First-principles data

According to r²SCAN+rVV10, the reaction Zr-O + NH3 → Zr-NH2 + H-O of one molecule with one Zr-O bond in non-crystalline Zr2Al2O7 (at a 2.17 Å Zr–O bond taken as representative, attacked Zr coordinated to 8 O, leaving O to 1 Al and 2 Zr at angles of 97° and 112° to the bond, FS) (remark: a learned potential made the glass; other bonds change too; the attacked bond doesn't fully break) has an atoms-in-molecules (AIM) charge on the Zr undergoing attack of 2.63 e, a leaving O Bader charge of -1.42 e, a net Bader charge on the reacting molecule's N of -1.38 e and a Bader charge of the transferred hydrogen of 0.63 e.